Computed values

| Formula | Symmetry | Functional | Result |
|---|---|---|---|
| monoclinic V$_{2}$MoO$_{8}$ (vanadium molybdenum oxide) | No. 12 | r2SCAN | elastic constant (C46) -0.1 GPa |
| tetragonal V-Cr-Ga compound V$_{5}$CrGa$_{2}$ | No. 139 | r2SCAN | elastic constant (C11) 307 GPa; elastic constant (C12) 90.3 GPa; elastic constant (C13) 111 GPa; elastic constant (C33) 223 GPa; elastic constant (C44) 107 GPa; elastic constant (C66) 90.5 GPa |
| orthorhombic Rb$_{2}$VO(P$_{2}$O$_{7}$) | No. 19 | r2SCAN+U | elastic constant (C44) 19.1 GPa; elastic constant (C55) 11.0 GPa; elastic constant (C66) 37.3 GPa |
| tetragonal La-Pd-Zn-In compound La$_{2}$Pd$_{3}$Zn$_{4}$In | No. 115 | r2SCAN | elastic constant (C11) 104 GPa; elastic constant (C12) 78.0 GPa; elastic constant (C13) 85.5 GPa; elastic constant (C33) 115 GPa; elastic constant (C44) 30.2 GPa; elastic constant (C66) 11.9 GPa |